## tetragonal Pb3MgS4 (space group P4/mmm)
HSE06 results
average electron effective mass: 0.17 m_0

## monoclinic BaCa3Ge4O12 (space group Pm), -3.6% (100) biaxial strain
PBEsol results
average electron effective mass: 0.40 m_0

## hexagonal lithium peroxide, -1.5% [1-100] uniaxial strain
PBEsol results
average electron effective mass: 0.90 m_0

## Sb2SeS2, 2D slab, +3% in-plane biaxial strain
r²SCAN results
average electron effective mass: 0.24 m_0

## monoclinic SrMg2PbTe4 (space group P2/m)
PBEsol results
remark: doubtful
average electron effective mass: 0.21 m_0

## orthorhombic RbTiPO5 (space group Pna2_1), at 2.5 gigapascals
PBEsol results
remark: doubtful
average electron effective mass: 2.14 m_0

## monoclinic C6H2F4O2 (space group P2_1/c), at 0.5 gigapascals
r²SCAN+rVV10 results
average electron effective mass: 0.60 m_0

## triclinic C18H10O4 (space group P-1)
r²SCAN+D3(BJ) results
remark: doubtful
average electron effective mass: 1.42 m_0

## orthorhombic W3MoO12 (space group Pmmm), -0.8% (010) biaxial strain
PBEsol results
remark: doubtful
average electron effective mass: 0.22 m_0

## rhombohedral KNbO3 (space group R3m), +1.5% shear strain between [11-20] and [1-100]
r²SCAN results
average electron effective mass: 0.71 m_0

## orthorhombic CdMg4S2Se3 (space group Imm2)
r²SCAN results
average electron effective mass: 0.24 m_0

## SnZn5Te6 (space group P3m1)
GLLB-SC results
average electron effective mass: 0.67 m_0